Calculated properties

[r2SCAN+rVV10] a single W adatom on Ta(100): nearest-neighbour distance to Ta at the saddle point for the most facile hop = 2.36 Å, height above the topmost atom of the clean surface at the saddle point of the lowest-barrier hop = 1.07 Å, Bader charge in the transition state (TS) of the easiest hop = -0.84 e, absolute Hirshfeld spin moment of the adatom at the saddle point of the easiest hop = 0.46 Bohr magnetons